First-principles data

Task: estimate the PBE result for Mn2CoNiSb2 (P-4m2).
Answer: largest atomic moment 3.36 μB, magnetisation 0.81 T, size of the spin polarisation at Fermi level 96 % and lead of parallel spins over the best other order 98 meV per magnetic atom

Task: estimate the r2SCAN result for Sr₂CuSbO₆ (P1̄).
Answer: largest atomic moment 0.99 μB, magnetisation 0.00 T and lead of parallel spins over the best other order -54 meV per magnetic atom

Q: What does r2SCAN+rVV10 give for CsRbCr₂Cl₆ (P4/mmm)?
A: The largest atomic moment is 3.54 μB, the magnetisation is 0.38 T, the size of the spin polarisation at Fermi level is 100 % and the lead of parallel spins over the best other order is 48 meV per magnetic atom.

Q: What does r2SCAN give for Mn6Fe3Ga (I41md)?
A: The largest atomic moment is 3.62 μB, the magnetisation is 1.25 T, the size of the spin polarisation at Fermi level is 28 % and the lead of parallel spins over the best other order is -127.1 meV per magnetic atom.

Q: What does PBE give for bilayer nickelate La326?
A: The largest atomic moment is 0.45 μB, the magnetisation is 0.07 T, the size of the spin polarisation at Fermi level is 53 % and the lead of parallel spins over the best other order is 0.0 meV per magnetic atom.

Task: estimate the r2SCAN+U result for Li₃Fe₂Si₂O₈ (P1).
Answer: largest atomic moment 3.82 μB, magnetisation 0.00 T and lead of parallel spins over the best other order -5 meV per magnetic atom

Q: What does r2SCAN+rVV10 give for Na₂US₃ (C2/m) (remark: the magnetic order is undecided)?
A: The largest atomic moment is 1.93 μB, the magnetisation is 0.17 T, the size of the spin polarisation at Fermi level is 100 % and the lead of parallel spins over the best other order is 0.0 meV per magnetic atom.

Task: estimate the PBE result for NaGd₂AsS₂ (P3̄m1).
Answer: largest atomic moment 6.89 μB, magnetisation 0.00 T and lead of parallel spins over the best other order -8 meV per magnetic atom

Task: estimate the r2SCAN+rVV10 result for LaOs₂Be₂ (I4/mmm).
Answer: largest atomic moment 0.22 μB, magnetisation 0.00 T, size of the spin polarisation at Fermi level 0.0 % and lead of parallel spins over the best other order -2 meV per magnetic atom

Task: estimate the r2SCAN result for CsFeS2 (Immm).
Answer: largest atomic moment 3.27 μB, magnetisation 0.00 T and lead of parallel spins over the best other order -603 meV per magnetic atom

Q: What does PBE give for VFe₅AlSi (P4/nmm)?
A: The largest atomic moment is 2.51 μB, the magnetisation is 0.53 T, the size of the spin polarisation at Fermi level is 54 % and the lead of parallel spins over the best other order is 79 meV per magnetic atom.

Q: What does r2SCAN+rVV10 give for wolframite-type MnReO4 (P2/c) (remark: the magnetic order is undecided)?
A: The largest atomic moment is 3.96 μB, the magnetisation is 0.71 T, the size of the spin polarisation at Fermi level is 100 % and the lead of parallel spins over the best other order is 0.0 meV per magnetic atom.

Task: estimate the r2SCAN result for U₃ZrN₄S₂ (P3̄m1) (remark: the magnetic order is undecided).
Answer: largest atomic moment 1.51 μB, magnetisation 0.00 T, size of the spin polarisation at Fermi level 0.0 % and lead of parallel spins over the best other order -2 meV per magnetic atom

Q: What does r2SCAN+U give for LiSrFeF₆ (P2₁/c) (remark: the magnetic order is undecided)?
A: The largest atomic moment is 4.06 μB, the magnetisation is 0.00 T and the lead of parallel spins over the best other order is 0.0 meV per magnetic atom.

Task: estimate the r2SCAN result for NaMnS₂ (C2/m).
Answer: largest atomic moment 3.63 μB, magnetisation 0.00 T and lead of parallel spins over the best other order -59 meV per magnetic atom

Q: What does r2SCAN give for LiMnSb (F4̄3m)?
A: The largest atomic moment is 4.31 μB, the magnetisation is 0.00 T and the lead of parallel spins over the best other order is -125 meV per magnetic atom.

Task: estimate the r2SCAN result for V₂Al (Immm).
Answer: largest atomic moment 1.93 μB, magnetisation 0.00 T and size of the spin polarisation at Fermi level 0.0 %

Task: estimate the r2SCAN+U result for RaPaUO₆ (P4/nmm) (remark: the magnetic order is undecided).
Answer: largest atomic moment 0.89 μB, magnetisation 0.07 T and lead of parallel spins over the best other order 0.0 meV per magnetic atom

Task: estimate the r2SCAN+U result for Li5Al3V2O10 (C2/m).
Answer: largest atomic moment 1.51 μB, magnetisation 0.00 T and lead of parallel spins over the best other order -36 meV per magnetic atom

Q: What does r2SCAN+rVV10 give for Ag₃FeI₆ (R3̄)?
A: The largest atomic moment is 3.80 μB, the magnetisation is 0.00 T and the lead of parallel spins over the best other order is -17 meV per magnetic atom.

Task: estimate the r2SCAN+rVV10 result for U₂O₃Cl₄ (C2/m) (remark: the magnetic order is undecided).
Answer: largest atomic moment 0.87 μB, magnetisation 0.13 T and lead of parallel spins over the best other order 0.0 meV per magnetic atom

Q: What does r2SCAN give for CmF₄ (Imma)?
A: The largest atomic moment is 5.48 μB, the magnetisation is 0.00 T and the lead of parallel spins over the best other order is -2 meV per magnetic atom.

Task: estimate the PBE result for GdRh2Be2 (P-3m1).
Answer: largest atomic moment 6.98 μB, magnetisation 0.00 T, size of the spin polarisation at Fermi level 0.0 % and lead of parallel spins over the best other order -1 meV per magnetic atom

Task: estimate the r2SCANh result for Na₂MnO₂ (Immm).
Answer: largest atomic moment 2.73 μB, magnetisation 0.00 T and lead of parallel spins over the best other order -75 meV per magnetic atom

Task: estimate the PBEsol result for ZnMnSe2 (P-4m2).
Answer: largest atomic moment 3.90 μB, magnetisation 0.00 T and lead of parallel spins over the best other order -200 meV per magnetic atom

Task: estimate the r2SCAN+U result for Li₂Ni₂F₉ (P1).
Answer: largest atomic moment 2.18 μB, magnetisation 0.26 T and lead of parallel spins over the best other order 0.0 meV per magnetic atom

Task: estimate the r2SCAN+U result for KLaBiFeO₆ (P2₁).
Answer: largest atomic moment 3.89 μB, magnetisation 0.00 T and lead of parallel spins over the best other order -87 meV per magnetic atom

Q: What does PBEsol give for KV₂F₆ (P4/mmm) (remark: the magnetic order is undecided)?
A: The largest atomic moment is 1.80 μB, the magnetisation is 0.00 T, the size of the spin polarisation at Fermi level is 0.0 % and the lead of parallel spins over the best other order is -3 meV per magnetic atom.

Task: estimate the r2SCAN+U result for La₄Co₂O₉ (P2).
Answer: largest atomic moment 2.93 μB, magnetisation 0.00 T and lead of parallel spins over the best other order -19 meV per magnetic atom

Q: What does r2SCAN+U give for Li₃MnFe₂O₆ (C2/m)?
A: The largest atomic moment is 3.93 μB, the magnetisation is 0.00 T and the lead of parallel spins over the best other order is -45 meV per magnetic atom.

Q: What does r2SCAN give for Ca2InOsO6 (P21/c)?
A: The largest atomic moment is 1.38 μB, the magnetisation is 0.00 T and the lead of parallel spins over the best other order is -15 meV per magnetic atom.

Task: estimate the r2SCAN+U result for SrCrO₃ (strontium chromite) (P3₁21).
Answer: largest atomic moment 1.63 μB, magnetisation 0.00 T and lead of parallel spins over the best other order -34 meV per magnetic atom
When SrCrO3 (tetragonal perovskite, P4/mmm) is measured, the ordered moment is 0.8 μB (for Cr, minority tetragonal phase).